First-principles data

## triclinic Al3Ga3P5As (P1, No. 1)
r2SCAN results
bulk modulus: 86 GPa

## tetragonal YZrAs (I4/mmm, No. 139), neutral As_{Y}, 30-atom cell, μi = μi(pure element)
HSE06 results
remark: doubtful: it includes the strain energy of another functional's geometry
formation energy: 2.59 eV

## PdCo2Ta4Se12 (C2/m), sheet, 2 layers
r²SCAN+D3(BJ) results
work function: 5.36 eV

## tetragonal Fe2RhAu (P4/mmm, No. 123)
TM results
density of states within about 0.4 eV of the Fermi level: 0.747 states/eV per atom
spin polarisation near the Fermi level: -36.91 %
largest spin moment on one atom: 2.944 μB